First-principles data

compound; symmetry; system; theory; remark; result
Ca6Sb2AsP; P2_1/c; substitutional Fe on the Ca site, at (0.37, 0.05, 0.25), Wyckoff 4e, for the growth condition that minimizes the defect's E_f; r2SCAN+rVV10 with HSE06 band edges; -; "formation energy at the VBM for charge state +3 1.44 eV; formation energy at the VBM for charge state +2 1.23 eV; formation energy at the VBM for charge state +1 1.29 eV; formation energy at the VBM for charge state 0 2.01 eV; formation energy at the VBM for charge state -1 3.49 eV; formation energy at the VBM for charge state -2 5.60 eV"
α-SnO; -; (102) surface, top layer SnO, then SnO; r2SCAN+rVV10; -; E_surf 0.5 J/m²
RbTl2F3; Pmc2_1; -; r2SCAN+rVV10; -; "exfoliation energy per unit area 21.7 meV/Å²; exfoliation energy per atom 44 meV per atom; monolayer ionization energy 5.75 eV"
Mn2Co2Al7; C2/m; Y as a dilute alloying solute; DFT-r2SCAN; it replaces Al; "dissolution energy at saturation 2.50 eV; volume change 13.7 Å³ per solute atom"
Rb2NaMnO4; P2_1/m; (010) surface, top layer O, then Rb2NaMnO2; r2SCAN+U; -; local magnetic moment of the topmost Mn atoms 1.54 μ_B
ZnGa4As4S; R3m; As antisite on the S site; DD-RSH-CAM; -; "transition level ε(0/-) measured from the VBM 0.04 eV; transition level ε(0/-) measured down from the CBM 1.58 eV"
Cu2CdGeTe3S; Cm; In on Cd's site, in the growth that favours it most; r2SCAN+rVV10 with HSE06 band edges; -; ΔH_f (E_F = E_VBM + E_g/2) 0.31 eV
Ca2CrNbO6; P2_1/c; (010) surface, top layer 2 O, then Ca, from the bulk band edges; DFT-HSE06; -; conduction band minimum below the vacuum level 3.0 eV